First-principles data

Ca4MgPt in F-43m
functional: r²SCAN
bare conduction-electron plasma energy Ep: 2.42 eV
lowest plasmon energy: 9.85 eV
plasmonic quality factor −ε1/ε2 at 633 nm: 1.2
solar energy absorption of an opaque layer: 32 %
fraction of daylight transmitted by a 10-nm-thick film: 50 %
mean imaginary part of the interband dielectric function from 800 to 2500 nm: 32

Zr2Ru12P7 in P-6
functional: r²SCAN
bare conduction-electron plasma energy Ep: 1.60 eV
smallest eigenvalue of the unscreened plasma frequency tensor: 0.86 eV
lowest plasmon energy: 22.88 eV
solar energy absorption of an opaque layer: 45 %
fraction of daylight transmitted by a 10-nm-thick film: 16 %
width of the hyperbolic frequency range: 0.00 eV

La4AsPSe2 in P2/m
functional: r²SCAN+rVV10
bare conduction-electron plasma energy Ep: 4.05 eV
smallest eigenvalue of the unscreened plasma frequency tensor: 3.90 eV
lowest plasmon energy: 1.50 eV
width Δ(ħω) of the transparency band above the plasmon: 0.55 eV
solar energy absorption of an opaque layer: 59 %
fraction of daylight transmitted by a 10-nm-thick film: 70 %

BaLaPtTe3 in Cmcm
functional: r²SCAN+rVV10
bare conduction-electron plasma energy Ep: 1.95 eV
smallest eigenvalue of the unscreened plasma frequency tensor: 1.36 eV
lowest plasmon energy: 1.31 eV
width Δ(ħω) of the transparency band above the plasmon: 0.00 eV
solar energy absorption of an opaque layer: 68 %
fraction of daylight transmitted by a 10-nm-thick film: 55 %

BaPd2Si2 in C2/c
functional: r²SCAN
bare conduction-electron plasma energy Ep: 2.84 eV
smallest eigenvalue of the unscreened plasma frequency tensor: 2.60 eV
lowest plasmon energy: 12.29 eV
solar energy absorption of an opaque layer: 49 %
fraction of daylight transmitted by a 10-nm-thick film: 33 %
width of the hyperbolic frequency range: 0.00 eV

Hf4IrBi2 in I4/mcm
functional: r²SCAN
bare conduction-electron plasma energy Ep: 2.12 eV
smallest eigenvalue of the unscreened plasma frequency tensor: 1.52 eV
lowest plasmon energy: 15.81 eV
solar energy absorption of an opaque layer: 49 %
fraction of daylight transmitted by a 10-nm-thick film: 23 %
width of the hyperbolic frequency range: 0.00 eV

Sc2Hf2Sn2N in I4/mmm
functional: r²SCAN
bare conduction-electron plasma energy Ep: 2.85 eV
smallest eigenvalue of the unscreened plasma frequency tensor: 2.70 eV
lowest plasmon energy: 15.24 eV
solar energy absorption of an opaque layer: 50 %
fraction of daylight transmitted by a 10-nm-thick film: 27 %
width of the hyperbolic frequency range: 0.00 eV

Y4AsS3 in Pm-3m
functional: r²SCAN
bare conduction-electron plasma energy Ep: 5.58 eV
lowest plasmon energy: 2.29 eV
width Δ(ħω) of the transparency band above the plasmon: 0.00 eV
plasmonic quality factor −ε1/ε2 at 633 nm: 2.2
solar energy absorption of an opaque layer: 35 %
fraction of daylight transmitted by a 10-nm-thick film: 84 %

Ti6ZnIn in P4/mmm
functional: r²SCAN
bare conduction-electron plasma energy Ep: 2.49 eV
smallest eigenvalue of the unscreened plasma frequency tensor: 2.42 eV
lowest plasmon energy: 15.16 eV
plasmonic quality factor −ε1/ε2 at 633 nm: 0.15
solar energy absorption of an opaque layer: 40 %
fraction of daylight transmitted by a 10-nm-thick film: 25 %

Sc3Ni3Ga in Cmcm
functional: r²SCAN
bare conduction-electron plasma energy Ep: 3.22 eV
smallest eigenvalue of the unscreened plasma frequency tensor: 2.19 eV
lowest plasmon energy: 14.04 eV
plasmonic quality factor −ε1/ε2 at 633 nm: 0.06
solar energy absorption of an opaque layer: 41 %
fraction of daylight transmitted by a 10-nm-thick film: 27 %

Ca2Pt4Zn3 in Cmce
functional: r²SCAN
bare conduction-electron plasma energy Ep: 3.48 eV
smallest eigenvalue of the unscreened plasma frequency tensor: 3.17 eV
lowest plasmon energy: 12.15 eV
plasmonic quality factor −ε1/ε2 at 633 nm: 0.29
solar energy absorption of an opaque layer: 38 %
fraction of daylight transmitted by a 10-nm-thick film: 25 %

Y2Ru5AlSi2 in P4/mbm
functional: r²SCAN
bare conduction-electron plasma energy Ep: 3.36 eV
smallest eigenvalue of the unscreened plasma frequency tensor: 2.48 eV
lowest plasmon energy: 19.40 eV
solar energy absorption of an opaque layer: 51 %
fraction of daylight transmitted by a 10-nm-thick film: 30 %
width of the hyperbolic frequency range: 0.00 eV

Sc3Pd4Al in I4/mmm
functional: r²SCAN
bare conduction-electron plasma energy Ep: 5.03 eV
smallest eigenvalue of the unscreened plasma frequency tensor: 4.95 eV
lowest plasmon energy: 12.44 eV
plasmonic quality factor −ε1/ε2 at 633 nm: 1.1
solar energy absorption of an opaque layer: 36 %
fraction of daylight transmitted by a 10-nm-thick film: 58 %

Mn2Co4GaGe in R-3m
functional: r²SCAN
bare conduction-electron plasma energy Ep: 3.80 eV
lowest plasmon energy: 17.03 eV
solar energy absorption of an opaque layer: 49 %
fraction of daylight transmitted by a 10-nm-thick film: 23 %
width of the hyperbolic frequency range: 0.00 eV
mean imaginary part of the interband dielectric function from 800 to 2500 nm: 20

WRh2Cu in Pmmn
functional: r²SCAN
bare conduction-electron plasma energy Ep: 4.43 eV
smallest eigenvalue of the unscreened plasma frequency tensor: 3.22 eV
lowest plasmon energy: 20.99 eV
solar energy absorption of an opaque layer: 39 %
fraction of daylight transmitted by a 10-nm-thick film: 13 %
width of the hyperbolic frequency range: 0.00 eV

Ba3CaGa3 in P63/mmc
functional: r²SCAN
bare conduction-electron plasma energy Ep: 1.78 eV
smallest eigenvalue of the unscreened plasma frequency tensor: 1.62 eV
lowest plasmon energy: 9.62 eV
solar energy absorption of an opaque layer: 50 %
fraction of daylight transmitted by a 10-nm-thick film: 24 %
width of the hyperbolic frequency range: 0.00 eV

BaZrPt in P4/nmm
functional: r²SCAN
bare conduction-electron plasma energy Ep: 3.66 eV
smallest eigenvalue of the unscreened plasma frequency tensor: 2.85 eV
lowest plasmon energy: 10.51 eV
plasmonic quality factor −ε1/ε2 at 633 nm: 0.02
solar energy absorption of an opaque layer: 52 %
fraction of daylight transmitted by a 10-nm-thick film: 40 %

YScCu2Si2 in P-3m1
functional: r²SCAN
bare conduction-electron plasma energy Ep: 3.15 eV
smallest eigenvalue of the unscreened plasma frequency tensor: 2.22 eV
lowest plasmon energy: 15.41 eV
plasmonic quality factor −ε1/ε2 at 633 nm: 0.24
solar energy absorption of an opaque layer: 47 %
fraction of daylight transmitted by a 10-nm-thick film: 35 %

Pt5Zn2Ge in Pbam
functional: r²SCAN
bare conduction-electron plasma energy Ep: 3.13 eV
smallest eigenvalue of the unscreened plasma frequency tensor: 2.72 eV
lowest plasmon energy: 18.51 eV
plasmonic quality factor −ε1/ε2 at 633 nm: 0.45
solar energy absorption of an opaque layer: 36 %
fraction of daylight transmitted by a 10-nm-thick film: 19 %

TaVMo2 in P4/mmm
functional: r²SCAN
bare conduction-electron plasma energy Ep: 7.75 eV
lowest plasmon energy: 11.39 eV
solar energy absorption of an opaque layer: 33 %
fraction of daylight transmitted by a 10-nm-thick film: 17 %
width of the hyperbolic frequency range: 0.00 eV
mean imaginary part of the interband dielectric function from 800 to 2500 nm: 32

ordered Sr0.75Ca0.25Sn3 in P4/mmm
functional: r²SCAN
bare conduction-electron plasma energy Ep: 4.64 eV
lowest plasmon energy: 12.96 eV
plasmonic quality factor −ε1/ε2 at 633 nm: 1.6
solar energy absorption of an opaque layer: 18 %
fraction of daylight transmitted by a 10-nm-thick film: 19 %
width of the hyperbolic frequency range: 0.00 eV

Y5In2Ga2 in Cmce
functional: r²SCAN
bare conduction-electron plasma energy Ep: 1.95 eV
smallest eigenvalue of the unscreened plasma frequency tensor: 1.64 eV
lowest plasmon energy: 12.89 eV
plasmonic quality factor −ε1/ε2 at 633 nm: 0.29
solar energy absorption of an opaque layer: 45 %
fraction of daylight transmitted by a 10-nm-thick film: 37 %

CaYAg10 in Pmmm
functional: r²SCAN
bare conduction-electron plasma energy Ep: 5.40 eV
smallest eigenvalue of the unscreened plasma frequency tensor: 4.27 eV
lowest plasmon energy: 7.77 eV
plasmonic quality factor −ε1/ε2 at 633 nm: 2.0
solar energy absorption of an opaque layer: 23 %
fraction of daylight transmitted by a 10-nm-thick film: 49 %

Cu2Au2Sn in P4/mbm
functional: r²SCAN
bare conduction-electron plasma energy Ep: 5.87 eV
smallest eigenvalue of the unscreened plasma frequency tensor: 5.47 eV
lowest plasmon energy: 12.20 eV
plasmonic quality factor −ε1/ε2 at 633 nm: 1.0
solar energy absorption of an opaque layer: 26 %
fraction of daylight transmitted by a 10-nm-thick film: 22 %